{"compound": "V_C near the interface of SiO₂ on the polar faces of 4H-SiC", "system": "5.8 Å inside 4H-SiC from interface 2, where its C face (000-1) meets SiO₂, site bonded to 4 Si", "method": "TASK", "remark": "one site in one model; a metastable level in HSE06; the same calculation in HSE06 missed its lab check", "transition level above valence band of 4H-SiC (0/-1) [eV]": 2.41, "transition level above valence band of 4H-SiC (-1/-2) [eV]": 2.29}